Simulation summary

Calculations on ordered Mg0.2Hg0.4Zn0.4Te in R3m (R3m ordering, 29% unlike pairs) with PET-OMat-S (machine-learned potential) yield a ΔHf of -0.41 eV atom⁻¹.
With r2SCAN, we obtain for CoAgCuAl in Pmmm (remark: doubtful: a missing or small moment may come from starting with too little spin, or none) a ΔHf of 0.05 eV atom⁻¹.
Calculations on AlAg3S4 in Pc with r2SCAN yield a ΔHf of -0.39 eV atom⁻¹.
With HSE06, we obtain for SnGa2Rh2 in P-3m1 a ΔHf of -0.63 eV atom⁻¹.
Calculations on V2Ca3O8 in C2/m with HSE06 yield a ΔHf of -2.95 eV atom⁻¹. In experiments on V2Ca3O8 (R3c), the formation enthalpy is -3.0156 eV/atom (298 K).
Calculations on Pt16BiP in C2/m with PET-OMat-S (machine-learned potential) yield a ΔHf of 0.00 eV atom⁻¹.
With PET-OMAD-S (machine-learned potential), we obtain for Hg3BeSTe3 in Pmm2 a ΔHf of -0.18 eV atom⁻¹.
Calculations on NiCoHf2Si2Ge2 in P1 (P1 ordering, 50% unlike pairs) with PBEsol yield a ΔHf of -0.57 eV atom⁻¹.